Computed values

formula; space group; functional; remark; enthalpy of mixing ΔH_mix from the Immm end members Rh4Pd and Ni4Pd [meV/atom]
Ni2Rh2Pd; Immm; HSEsol; doubtful: the cells may be in different spin or electronic states, so their differences needn't come from the stated change; -36.70